Computed values

CH2CCH2 on Mo(321) was studied in r2SCAN+rVV10//rev-vdW-DF2 (remark: the same calculation in rev-vdW-DF2 missed its lab check on binding energies), where its harmonic free energy of adsorption at 10 Pa (200 °C) equals -2.13 eV, its harmonic free energy of adsorption at 10 Pa (300 °C) equals -1.85 eV and its harmonic free energy of adsorption at 10 Pa (400 °C) equals -1.58 eV.
Se on the O site (Se_O) in c-indium(III) oxide (lowest-energy configuration for each charge state) was studied in DFT (r2SCAN) (remark: not checked against measurements), where its relaxation volume (charge +2, Fermi level at the valence band top) equals 18.5 Å³, its relaxation volume (charge +2, Fermi level at the conduction band bottom) equals 29.3 Å³, its slope of the formation energy with tensile biaxial strain in the (001) plane (charge +2, Fermi level at the valence band top, minimum over orientations) equals -279 meV/%, its slope of the formation energy with tensile biaxial strain in the (001) plane (charge +2, Fermi level at the valence band top, maximum over orientations) equals -47 meV/%, its slope of the formation energy with tensile strain under uniaxial stress along [110] (charge +2, Fermi level at the valence band top, minimum over orientations) equals -116 meV/% and its slope of the formation energy with tensile strain under uniaxial stress along [110] (charge +2, Fermi level at the valence band top, maximum over orientations) equals 12 meV/%.
aluminum adsorption system on bcc tungsten (100) with one adsorbed atom per cell (in-plane cell area 161 Å²) was studied in r2SCAN + Boltzmann transport (remark: this method missed its lab check; the bare face reconstructs in this cell), where its diffuseness 1 - p of electron scattering (share of drift momentum lost, 0 if specular) equals 0.648, its added resistivity times thickness per surface of a thick film equals 12.61 μΩ cm nm, its diffuse-scattering cross-section per defect equals 35.6 Å² and its rise in resistivity times thickness over the clean surface's, scaled to one defect per nm² equals 6.93 μΩ cm nm.
Cr on the Hf site (Cr_Hf) in monoclinic hafnia in P21/c, #14 (lowest-energy configuration for each charge state) was studied in hybrid DFT (HSE06) (remark: not checked against measurements), where its transition level above valence band (0/-1) equals 1.48 eV, its pressure coefficient of the transition level's height above the valence band (0/-1) equals 12 meV/GPa and its pressure coefficient of the transition level's depth below the conduction band (0/-1) equals -11 meV/GPa.
Within B2GP-PLYP-D3(BJ)//ωB97X-D3(BJ), the polar dissociation of an isolated YH2(NH2) molecule to YH(NH2)⁺ and H⁻ by electron impact (remark: not checked against measurements) is found to have a thermochemical threshold energy at 0 K of 8.23 eV.
a single Ir adatom at a B-type step on Ir(111) with Ta in every other edge site was studied in transition-state theory on RPBE with r2SCAN+rVV10's prefactor (remark: the same calculation in r2SCAN+rVV10 missed its lab check on barriers; the added element's arrangement is assumed), where its rate per path of hopping along the step's foot (25 °C) equals 2.2e-05 s⁻¹, its rate per path of hopping along the step's foot (100 °C) equals 0.053 s⁻¹, its rate per path of hopping along the step's foot (250 °C) equals 380 s⁻¹ and its rate per path of hopping along the step's foot (400 °C) equals 52000 s⁻¹.
Within r2SCAN+rVV10, H2 adsorbed on bare C54-TiSi2(001) (1.57 nm² cell) (remark: not checked against measurements; the slab has a lower form) is found to have a molecular adsorption energy (negative if bound) of -0.43 eV.
HF-induced Si–N bond breaking in water at the Si(NH2)-NH vertex of a Si4(NH)6 cage that represents silicon nitride and carries H at its remaining vertices (with 3 extra explicit water molecules and 1 M etchant, via an associative route other than the lowest route identified) was studied in ωB97M-V/SMD//B3LYP-D4 (remark: this method missed its lab check; ωB97M-V's Si-N barriers are far below those from measured etch rates), where its Gibbs energy barrier at 25 °C (largest rise from the reactants or any minimum reached first) equals 12.5 kJ/mol.
Within HSE06 (partly with r2SCAN force constants) + T-matrix and Boltzmann transport, substitutional Cr (Cr_Si) in silicon (charge q = 0, 2S = 2, n_def = 1×10²⁰ cm⁻³, T = 300 K, BTE-RTA) (remark: the same calculation in r2SCAN missed its lab check; leaves out scattering by the defect's spin or reorientation; from a small supercell, whose images affect the defect strongly) is found to have a phonon frequency (below which 50% of the heat is carried) of 1.5 THz and a phonon mean free path (below which 50% of the heat is carried) of 1800 nm.
Within optB88-vdW//rev-vdW-DF2, atomic Si overlayer on Mo5Si3(110), Si-terminated surface (lateral cell area: 1.01 nm²) (remark: not checked against measurements) is found to have a mean formation energy per adsorbate (1.0 per nm², against SiH4(g) and H2(g)) of 0.14 eV, a mean formation energy per adsorbate (4.0 per nm², against SiH4(g) and H2(g)) of -0.24 eV, a mean formation energy per adsorbate (6.0 per nm², against SiH4(g) and H2(g)) of -0.25 eV, a mean formation energy per adsorbate (8.0 per nm², against SiH4(g) and H2(g)) of -0.16 eV, a mean formation energy per adsorbate (11.9 per nm², against SiH4(g) and H2(g)) of -0.09 eV and a mean formation energy per adsorbate (13.9 per nm², against SiH4(g) and H2(g)) of -0.06 eV.
Within ωB97M-V//ωB97X-D3(BJ), the gas-phase ligand exchange Si(CH3)4 + AlH3 → SiH(CH3)3 + AlH2(CH3) is found to have a Eckart tunneling factor at the highest transition state (100 °C) of 1.1, a Eckart tunneling factor at the highest transition state (200 °C) of 1, a Eckart tunneling factor at the highest transition state (300 °C) of 1 and a Eckart tunneling factor at the highest transition state (400 °C) of 1.
the reaction CH3N* → CH2N* + H* on Si-terminated ZrSi2(021) (axes c < a < b) was studied in r2SCAN+rVV10//rev-vdW-DF2 (remark: the same calculation in rev-vdW-DF2 missed its lab check), where its activation barrier from the adsorbed reactant equals 0.91 eV.
Within ωB97M-V//ωB97X-D3(BJ), gaseous AlH(NH3) (name: amminehydridoaluminium) is found to have a change in the cation's energy on relaxing from the neutral's geometry of -0.30 eV.
Within rev-vdW-DF2, SiMe2Cl2 adsorbed on bare CoSi2(111), ending in a Si-Co-Si trilayer (coverage 0.91 per nm², intact) (remark: not checked against measurements; at best metastable, as a reacted form is lower in r2SCAN+rVV10) is found to have an adsorption energy (negative if bound) of -0.40 eV.
Within r2SCAN+rVV10, polar orthorhombic Hf0.5Zr0.5O2 whose cation sites are 3.12% Al and 3.12% Sc, with 1.56% of the O sites vacant to compensate (fully relaxed Hf15Zr15AlScO63 supercell, one special quasi-random structure) (remark: not checked against measurements) is found to have a mean optical permittivity of 4.80.
Within HSE06 on r2SCAN geometries, an H atom (neighbours Zn at 1.77 Å (which has 3 O), Zn at 1.78 Å (5 O), Zn at 1.80 Å (5 O); nearest O at 2.40 and 2.46 Å) at interstitial H (charge 0; as H on metal; nearest metals Zn at 1.8 Å, Zn at 1.8 Å, Zn at 1.8 Å, In at 2.9 Å and Zn at 3.3 Å) in amorphous mixed oxide of indium, gallium and zinc in the atomic proportions 5:1:6 (remark: a learned potential made the glass; the structure isn't a minimum in HSE06; this form is never the stable one in HSE06) is found to have an isotropic ¹H hyperfine coupling of 564 MHz, a principal ¹H hyperfine value (smallest in size) of 563 MHz, a principal ¹H hyperfine value (middle in size) of 564 MHz and a principal ¹H hyperfine value (largest in size) of 566 MHz.
Within DD-PBE0 on HSE06 geometries, Sb on the N site (Sb_N) in beta-silicon nitride in P63/m, #176 (charge -3, spin 1/2, on the N site with 3 Si at a mean 1.74 Å, about C1 symmetry, nucleus: Si with 3 N at 1.82 to 1.84 Å and 1 Si at 2.40 Å, 3.04 Å from the atom with the most spin) (remark: this charge is never the stable one; the isotropic part lacks core polarization) is found to have an isotropic ²⁹Si hyperfine coupling a of -34.6 MHz and an axial ²⁹Si hyperfine coupling b (A∥ = a + 2b) of -10.2 MHz.
gaseous SnMe2(OH) (name: hydroxodimethyltin) was studied in binary-encounter-Bethe (BEB) theory on Hartree-Fock orbitals with an ωB97M-V threshold (remark: not checked against measurements), where its electron-impact ionization rate coefficient (Maxwellian electrons, kT = 2 eV) equals 5.3e-16 m³/s, its electron-impact ionization rate coefficient (Maxwellian electrons, kT = 3 eV) equals 3.2e-15 m³/s, its electron-impact ionization rate coefficient (Maxwellian electrons, kT = 5 eV) equals 1.8e-14 m³/s and its electron-impact ionization rate coefficient (Maxwellian electrons, kT = 10 eV) equals 8.4e-14 m³/s.
Within a collision-limit estimate on r2SCAN-D4//PBE0-D3(BJ) with Lindemann falloff, the gas-phase reaction CH2F2 → CH2F + F (remark: not checked against measurements) is found to have a log10 of an upper bound on the rate constant in s⁻¹ (300 °C, in 100 Pa of N2) of -29.6.
Within PBEsol on r2SCAN+rVV10 geometries, an m-ZrO2 (-111) slab in vacuum (P21/c, 6 cation layers) (bare, doped with 1 La for Zr and 1 interstitial H per 44 Å² cell, dopants in the second cation layer) (remark: not checked against measurements) is found to have a solution energy (taking up hexagonal La2O3 and H2O and giving off monoclinic ZrO2) of 0.592 eV per La and a change on doping in the vacuum-level step (face near the dopants minus far face) of 0.57 eV.
Within optB88-vdW//r2SCAN+rVV10, the reaction Ru(tmm)(CO)3 → Ru(tmm)(CO)2* + CO (Ru(tmm)(CO)3 = tricarbonyl(trimethylenemethane)ruthenium) at a full inhibitor layer of HCOOH (bound by HCOOH + OH* → CHO2* + H2O; 4.1 per nm²), less one molecule per cell, on amorphous SiO2 surface bearing 4.1 OH groups per nm² (slab cell with a surface area of 1.45 nm²) (remark: not checked against measurements; one patch of a glass that a learned potential made; the slab has a lower form) is found to have a transition-state energy (relative to the separated reactants) of 1.10 eV, an activation barrier (from the adsorbed state) of 1.84 eV, a shift of the transition-state energy by the inhibitor (inhibited less uninhibited surface, each at its best site) of 0.40 eV, a reaction energy (from the separated reactants to the adsorbed products) of 0.93 eV and a reaction energy (from the separated reactants to the separated products) of 1.17 eV.
the electron-impact fragmentation of Ir(CO)3 gas into the anion Ir(CO)2⁻ and the cation CO⁺ was studied in ωB97M-V//ωB97X-D3(BJ) (remark: not checked against measurements; unsure, as CCSD(T) disagrees), where its thermochemical threshold energy at 0 K equals 13.79 eV.
Within DFT-PBEsol, anatase TiO2 with 1 Er for Ti and 1 interstitial H in 8 formula units (lowest arrangement found, stress-free, space group P1, the ideal anatase cell's axes a ≤ b) (remark: not checked against measurements) is found to have a lattice constant a of 3.770 Å, a lattice constant b of 3.808 Å, a lattice constant c of 10.010 Å, a volume per formula unit of 35.92 Å³ and a largest deviation of a cell angle from 90° of 0.4 degrees.
One CH4 molecule in organosilicate glass (SiCOH) with CH2 as a quarter of its bridges (modelled as Si32C16O48H32) (at one cell's lowest site, centred 2.9 Å from the nearest atom of the undisturbed glass, closest contact H to H 2.57 Å, at rest) was studied in r2SCAN+rVV10 (remark: the glass is a bond-switching model), where its harmonic wavenumber of the guest with the glass held still (highest mode) equals 3120 cm-1, its harmonic wavenumber of the guest with the glass held still (2nd highest mode) equals 3120 cm-1, its harmonic wavenumber of the guest with the glass held still (3rd highest mode) equals 3110 cm-1, its harmonic wavenumber of the guest with the glass held still (4th highest mode) equals 3000 cm-1, its harmonic wavenumber of the guest with the glass held still (5th highest mode) equals 1550 cm-1 and its harmonic wavenumber of the guest with the glass held still (6th highest mode) equals 1540 cm-1.